r²SCAN gives N-on-O substitutional defect near the amorphous SiO2/amorphous InGaZnO4 heterointerface (6.3 Å into the amorphous InGaZnO4 from interface 2) (remark: one site in one model; shallow levels aren't counted; includes a wider rearrangement of the stack; a more oxidized form may be more stable; its depth differs with its charge) a stable charge with the Fermi level at the VBM of amorphous InGaZnO4 of 5 e and a stable charge with the Fermi level at the CBM of amorphous InGaZnO4 of -1 e. TASK predicts that Zn-on-Al substitutional defect near the amorphous Al2O3/amorphous InGaZnO4 heterointerface (0.4 Å into the amorphous Al2O3 from interface 2, at a site bonded to 4 O) (remark: one site in one model; shallow levels aren't counted) has a stable charge with the Fermi level at the VBM of amorphous InGaZnO4 of 0.00 e and a stable charge with the Fermi level at the CBM of amorphous InGaZnO4 of -1 e.